Calculated properties

Ca2Mg2AgAu3Zn2 [C2, no. 5] was studied in PBEsol, where its volume equals 20.4 Å³ per atom.